DFT results

crystal & system & method & remark & C_Q (e²qQ/h) of ¹⁷O [MHz] & asymmetry parameter η of the electric field gradient tensor \\
\hline
amorphous InGaZnO4 of low density (5.53 g/cm³) & O atom (bonded to 2 In and 1 Ga; 2.84 Å from the defect) at interstitial H (charge +1; as a hydroxyl; nearest metals Ga at 2.4 Å, Ga at 2.6 Å, Zn at 2.6 Å, Zn at 2.9 Å and Ga at 3.0 Å) & r²SCAN & such values missed their lab check; a learned potential made the glass & 4.33 & 0.42 \\